PBEsol gives AlSbO4 (space group P3_121) an average volume per atom of 15 Å^3/atom.